According to r²SCAN+rVV10, the reaction Hf-O + HBr → Hf-Br + H-O of one molecule with one Hf-O bond in amorphous Hf2Si2O5N2 (at one 2.09 Å bond picked as typical, with the attacked Hf bonded to 5 O and 2 N, and the leaving O to 3 Hf at angles of 99° and 132° to the bond, before the molecule comes) (remark: a learned potential made the glass) has a q_Bader(attacked Hf) of 2.56 e and a q_Bader(leaving O) of -1.30 e.
At the r²SCAN+rVV10 level, the reaction Hf-O + HBr → Hf-Br + H-O of one molecule with one Hf-O bond in glassy HfSiO4 (final state of the reaction at one typical site: 2.02 Å bond, attacked Hf with 6 O neighbors, leaving O with 3 Hf neighbors, angles to the bond 113° and 147°) (remark: a learned potential made the glass; other bonds change too; the molecule splits at another bond first; the attacked bond doesn't fully break) shows a q_Bader(attacked Hf) of 2.63 e, a q_Bader(leaving O) of -1.35 e, a Bader charge of the molecule-derived Br of -0.59 e and a Bader charge q(H) of the transferred atom of 0.64 e.